Calculated properties

crystal, system, theory, remark, result
a-InGaZnO (In:Ga:Zn = 1:2:1), "Zn atom (bonded to 4 O; 3.20 Å from the defect) at an O vacancy holding one H (charge +1; as H on metal; the missing O was bonded to 2 Ga and 1 Zn; nearest metals Ga at 1.7 Å, Zn at 2.2 Å, Ga at 2.9 Å, Ga at 3.0 Å and Zn at 3.3 Å)", r²SCAN, "not checked against measurements; a learned potential made the glass; includes a lasting rearrangement of the glass; without the cell's charged background, about 0.2 eV higher per unit of positive charge; with the core hole its sign may differ", "initial-state zinc 1s core-electron binding energy minus its mean value in the film without defects 0.13 eV; Zn 1s binding energy shift in the initial-state approximation, relative to the same atom without the defect 0.46 eV"
the aqueous cleavage of the Ti-N bond of Ti(OH)3-NHTi(OH)3 (a cluster model of the oxidised surface of a nitride of Ti) by acid hydrolysis with H3O⁺, "3 further explicit waters, etchant at 1 mol/L, hydrolysis", LC-ωPBE-D3(BJ)/SMD//B3LYP-D4, "this method missed its lab check; rough, as its top isn't a saddle; the metal has fewer neighbors than in many solids, so may react far more easily than its film; the metal may hold too few waters; ωB97M-V's barriers on metals are below measured ones; forms with a further bridge, which can be much lower, were left out", activation free energy at 25 °C (largest rise from the reactants or any earlier minimum) 29.7 kJ mol⁻¹; log10(k_Eyring/s⁻¹) per bond at 25 °C with 1 mol/L etchant 7.6